Simulation summary

According to hybrid DFT (HSE06), a substitutional iodine impurity at the tellurium site (I_Te) in rhombohedral Sb2Te3 in R-3m, #166 (Wyckoff position 6c, coordinated by 3 Sb at an average distance of 3.00 Å) (remark: a further charge may be stable; this method missed its lab check) has an upper limit of the stable charge-state range of 1 e and a lowest thermodynamically stable charge state of 0.00 e.

According to hybrid DFT (HSE06), Mg on Hf's site in HfZrO4 in Cmmm has an upper limit of the stable charge-state range of 2 e and a lowest thermodynamically stable charge state of -2 e.

At the r2SCAN with HSE06 band edges level, a substitutional hafnium impurity at the indium site (Hf_In) in Al7InN8 in Cm, #8 (ordered alloy) (remark: a further charge may be stable; this method missed its lab check) shows an upper limit of the stable charge-state range of 1 e and a lowest thermodynamically stable charge state of 0.00 e.

At the r2SCAN+rVV10 with HSE06 band edges level, interstitial Na in wurtzite CdSe in P63mc (remark: a lower state may be missing) shows an upper limit of the stable charge-state range of 1 e and a lowest thermodynamically stable charge state of 0.00 e.